Simulation summary

| crystal | space group | method | bulk modulus B [GPa] |
|---|---|---|---|
| Ca6AgGa5 | Cmmm, no. 65 | MACE-MPA-0 (machine-learned potential) | 34 |